Formula, Space group, Method, Result
C₉H₄N₃OSTl, #14, r2SCAN+rVV10, electron density-of-states effective mass 4.2 m₀; 300 K effective density of conduction-band states NC 2.1e+20 cm⁻³; gap to the next-higher conduction band 0.00 eV; hole effective mass 17 m₀; valence band DOS mass 11 m₀; valence-band effective DOS at 300 K 8.7e+20 cm⁻³
Cs₂KCrBr₆, #225, r2SCAN+U+rVV10, electron density-of-states effective mass 7.4 m₀; 300 K effective density of conduction-band states NC 5e+20 cm⁻³; separation between the lowest conduction band and the next one of the same spin 0.00 eV; hole effective mass 2.2 m₀; valence band DOS mass 7.7 m₀; valence-band effective DOS at 300 K 5.3e+20 cm⁻³
AgHgPS4, Pc, DFT-r2SCAN, electron density-of-states effective mass 0.32 m₀; 300 K effective density of conduction-band states NC 4.6e+18 cm⁻³; gap to the next-higher conduction band 0.29 eV; hole effective mass 1.0 m₀; valence band DOS mass 1.0 m₀; valence-band effective DOS at 300 K 2.6e+19 cm⁻³
C₆H₁₄O, #12, r2SCAN+rVV10, electron density-of-states effective mass 1.1 m₀; 300 K effective density of conduction-band states NC 2.8e+19 cm⁻³; gap to the next-higher conduction band 0.69 eV; hole effective mass 5.6 m₀; valence band DOS mass 7.6 m₀; valence-band effective DOS at 300 K 5.3e+20 cm⁻³
Li₆BiP, #166, DFT-r2SCAN, electron density-of-states effective mass 0.85 m₀; 300 K effective density of conduction-band states NC 2e+19 cm⁻³; gap to the next-higher conduction band 1.52 eV; hole effective mass 0.33 m₀; valence band DOS mass 0.97 m₀; valence-band effective DOS at 300 K 2.4e+19 cm⁻³
SrTb₂O₄, #62, DFT-r2SCAN, electron density-of-states effective mass 0.83 m₀; 300 K effective density of conduction-band states NC 1.9e+19 cm⁻³; gap to the next-higher conduction band 0.36 eV; hole effective mass 3.2 m₀; valence band DOS mass 3.1 m₀; valence-band effective DOS at 300 K 1.3e+20 cm⁻³
IrSi₃P₂, #1, DFT-r2SCAN, electron density-of-states effective mass 0.49 m₀; 300 K effective density of conduction-band states NC 8.7e+18 cm⁻³; gap to the next-higher conduction band 1.04 eV; hole effective mass 0.59 m₀; valence band DOS mass 0.93 m₀; valence-band effective DOS at 300 K 2.2e+19 cm⁻³
NaZn₂GaS₄, #121, DFT-r2SCAN, electron density-of-states effective mass 0.23 m₀; 300 K effective density of conduction-band states NC 2.7e+18 cm⁻³; gap to the next-higher conduction band 1.11 eV; hole effective mass 1.1 m₀; valence band DOS mass 1.2 m₀; valence-band effective DOS at 300 K 3.3e+19 cm⁻³